HSE06 on r²SCAN geometries gives an In atom (with a share of the trapped electrons; neighbours O at 2.11, 2.15 and 2.17 Å; nearest metal Ga at 2.61 Å; 3.44 Å from the defect) at an O vacancy holding one H (charge -1; as H on metal; the missing O was bonded to 2 Ga and 1 Zn; nearest metals Ga at 1.7 Å, Ga at 1.8 Å, Zn at 3.1 Å, Zn at 3.3 Å and In at 3.4 Å) in low-density a-InGaZnO4 (ρ = 5.24 g/cm³) (remark: such values missed their lab check, which had only other elements; a learned potential made the glass; metals trap two of the electrons, and in HSE06 such forms are almost never as stable as charge +1; the sign means little, as η is near 1) a QCC C_Q for In-115 of 276 MHz and an EFG asymmetry parameter η of 0.88.